RPBE gives Ag transport along the Σ9 (221) symmetric [1-10]-tilt grain boundary in face-centered cubic Au (remark: the same calculation in r2SCAN missed its lab check; may depend on the cell's width) a migration barrier of the Ag interstitial or interstitialcy (along [1-10]) of 0.42 eV.